Crystal; Symmetry; Case; Theory; Remark; Highest optical phonon frequency at Γ [cm^-1]
rhombohedral Pb3SnS4; R-3m; on the lattice of Pb3SnSe4; PET-OMAD-S (machine-learned potential); without LO-TO splitting; 202
cubic Hf3Zr; Pm-3m; -; DFT (r2SCAN); without LO-TO splitting; 146
tetragonal Ta4AlW5; P4/mmm; -; PET-OMAD-S (machine-learned potential); without LO-TO splitting; 340
monoclinic Hg3In3As2PSe3; Cm; +4.5% biaxial strain in the (010) plane, other dimensions held; DFT (r2SCAN); without LO-TO splitting; 282